Computed values

Hf3S4Se2 [Cm] by LDA → E_form -1.71 eV per atom